At the Stillinger-Weber (force field) level, Cd3Zn2Se2Te3 [Imm2, #44] shows a lowest optical phonon frequency at Γ (imaginary shown as negative) of 42.39 cm-1.